{"formula": "trigonal Li2HF", "sg": "No. 164", "xc": "r2SCAN meta-GGA", "volume [Å³ per atom]": 9.4}